[HSE06] α-quartz SiO2 in P3221, P on O's site, charge +1, spin 1, about C1 symmetry, nucleus: O with 2 Si at 1.62 to 1.63 Å, 2.87 Å from the atom with the most spin (remark: the ground state is unsure): isotropic ¹⁷O hyperfine coupling a = -16.9 MHz, axial ¹⁷O hyperfine coupling b (A∥ = a + 2b) = -4.02 MHz, quadrupole coupling eQVzz/h of ¹⁷O = -4.92 MHz, field-gradient asymmetry η = 0.46, net spin on the atom (in its Voronoi cell) = 0.059 electrons, net s spin on the atom (in its PAW sphere) = 0.004 electrons
[PBEsol on HSE06 geometries] monoclinic hafnium(IV) oxide in No. 14, W in an interstitial position (W_i), charge -3, spin 1/2, about C1 symmetry, nucleus: O with 4 Hf at 2.18 to 2.29 Å and 1 W at 2.23 Å, 2.23 Å from the atom with the most spin (remark: this charge is never the stable one): isotropic ¹⁷O hyperfine coupling a = -48.6 MHz, axial ¹⁷O hyperfine coupling b (A∥ = a + 2b) = -4.35 MHz, quadrupole coupling eQVzz/h of ¹⁷O = -1.87 MHz, net spin on the atom (in its Voronoi cell) = 0.034 electrons
[PBEsol on HSE06 geometries] α-aluminum(III) oxide in No. 167, H in an interstitial position next to H in an interstitial position (H_i–H_i), charge +1, spin 1/2, about C1 symmetry, nucleus: O with 4 Al at 1.86 to 2.00 Å and 2 H at 1.99 to 2.12 Å, 2.12 Å from the atom with the most spin (remark: this charge is never the stable one): isotropic ¹⁷O hyperfine coupling a = -25.7 MHz, axial ¹⁷O hyperfine coupling b (A∥ = a + 2b) = -9.67 MHz, quadrupole coupling eQVzz/h of ¹⁷O = 1.90 MHz, net spin on the atom (in its Voronoi cell) = 0.056 electrons